Calculated properties

tetragonal strontium titanate was studied in r2SCAN+U+rVV10, where its density ρ equals 5.14 g/cm^3 and its energy above the convex hull of competing phases equals -54 meV/atom. In the lab, SrTiO3 (isometric, Pm-3m) shows a density of 5.13 g/cm³ (single crystal).
Within GGA-PBEsol, BaLa2SnOS [P4/nmm, No. 129] is found to have a density ρ of 5.76 g/cm^3, an energy above the convex hull of competing phases of 39 meV/atom and a DOS(EF) of 0.16 per eV per atom.
Sc2MgN [P63/mmc] was studied in r²SCAN, where its density ρ equals 2.99 g/cm^3, its energy above the convex hull of competing phases equals 48 meV/atom, its E_coh per atom equals 4.71 eV atom⁻¹ and its DOS(EF) equals 0.51 per eV per atom.
La2Ni2Se [Cmmm] was studied in r²SCAN, where its density ρ equals 7.21 g/cm^3, its energy above the convex hull of competing phases equals 193 meV/atom, its E_coh per atom equals 4.81 eV atom⁻¹ and its DOS(EF) equals 0.65 per eV per atom.
AlSi12C12NH [P3m1] was studied in r2SCAN+rVV10, where its density ρ equals 3.12 g/cm^3, its energy above the convex hull of competing phases equals 17 meV/atom and its E_coh per atom equals 6.37 eV atom⁻¹.
Within r²SCAN, Ti2Pt3AlGe3 [P3m1] is found to have a density ρ of 9.78 g/cm^3, an energy above the convex hull of competing phases of 46 meV/atom, an E_coh per atom of 5.48 eV atom⁻¹ and a DOS(EF) of 0.23 per eV per atom.
RbTaWO6 [Pnma, No. 62] was studied in r²SCAN, where its density ρ equals 6.15 g/cm^3 and its E_coh per atom equals 6.32 eV atom⁻¹.
Ce2BiO6 [I4/mmm, No. 139] was studied in r2SCAN+rVV10, where its density ρ equals 8.11 g/cm^3, its energy above the convex hull of competing phases equals 81 meV/atom, its E_coh per atom equals 5.97 eV atom⁻¹ and its DOS(EF) equals 0.28 per eV per atom.
Within r²SCAN, NiCu3Al4 [Im-3m, No. 229] is found to have a density ρ of 5.91 g/cm^3, an energy above the convex hull of competing phases of 42 meV/atom, an E_coh per atom of 4.17 eV atom⁻¹ and a DOS(EF) of 0.20 per eV per atom.
Sr3SnS [Pnma, No. 62] was studied in r2SCAN+rVV10, where its density ρ equals 3.92 g/cm^3, its energy above the convex hull of competing phases equals 54 meV/atom and its E_coh per atom equals 3.88 eV atom⁻¹.
Mn3In3TiSbO12 [P1, No. 1] was studied in r2SCAN+U, where its density ρ equals 6.09 g/cm^3 and its energy above the convex hull of competing phases equals 53 meV/atom.
Within r²SCAN, MgHf7S12 [C2, No. 5] (without spin polarization) is found to have a density ρ of 6.88 g/cm^3, an E_coh per atom of 5.82 eV atom⁻¹ and a DOS(EF) of 0.334 per eV per atom.
Within r²SCAN, KLaTeO5 [Pnma] is found to have a density ρ of 5.75 g/cm^3 and an E_coh per atom of 4.81 eV atom⁻¹.
Within r²SCAN, TlAgCd2Se4 [I-42m, No. 121] is found to have a density ρ of 6.09 g/cm^3, an energy above the convex hull of competing phases of 7 meV/atom and an E_coh per atom of 2.65 eV atom⁻¹.
Within r2SCAN+rVV10, KTi4O3N2 [R-3m] is found to have a density ρ of 4.82 g/cm^3, an energy above the convex hull of competing phases of 31 meV/atom, an E_coh per atom of 6.32 eV atom⁻¹ and a DOS(EF) of 0.30 per eV per atom.
Within r²SCAN, Hf2TiSnO8 [P2, No. 3] is found to have a density ρ of 7.76 g/cm^3, an energy above the convex hull of competing phases of 35 meV/atom and an E_coh per atom of 6.78 eV atom⁻¹.